Calculated properties

PET-OMat-S (machine-learned potential) predicts that Sn₄Cu₂Fe in I4/mmm, No. 139 has an atomic volume of 19.5 Å³/atom.
DFT (PBEsol) predicts that wurtzite SiGe in P63mc (at 1.5 GPa) has an atomic volume of 20.8 Å³/atom.